{"formula": "KSSb", "sg": "#11", "xc": "PBEsol", "remark": "doubtful", "electron band mass [mₑ]": 0.20}
{"formula": "TiZrSnS6", "sg": "Cm", "xc": "r2SCAN+D3(BJ)", "electron band mass [mₑ]": 0.74}
{"formula": "ordered In0.25Al0.5Ga0.25Te0.25Se0.75", "sg": "#8", "xc": "r2SCAN+D3(BJ)", "remark": "doubtful", "electron band mass [mₑ]": 0.40}
{"formula": "CGaNZr", "sg": "#160", "xc": "r2SCAN+rVV10", "electron band mass [mₑ]": 0.45}
{"formula": "Al2O11Sn4", "sg": "#2", "xc": "optB88-vdW", "electron band mass [mₑ]": 0.26}
{"formula": "AgCuSe4SiZn", "sg": "#82", "xc": "r2SCAN", "electron band mass [mₑ]": 0.12}
{"formula": "ordered Mg0.5Hg0.5S", "sg": "#160", "xc": "PBEsol", "electron band mass [mₑ]": 0.10}
{"formula": "AlAs4GaInY", "sg": "#6", "xc": "LDA", "electron band mass [mₑ]": 0.09}
{"formula": "BiMgRb", "sg": "#129", "xc": "HSE06", "electron band mass [mₑ]": 0.09}
{"formula": "SSe5Zn6", "sg": "#157", "xc": "r2SCAN+D3(BJ)", "electron band mass [mₑ]": 0.14}
{"formula": "ordered Sr0.5Ca0.5BiF5", "sg": "#5", "xc": "r2SCAN", "electron band mass [mₑ]": 1.44}
{"formula": "SSr3Te2", "sg": "#139", "xc": "WC", "remark": "doubtful", "electron band mass [mₑ]": 0.36}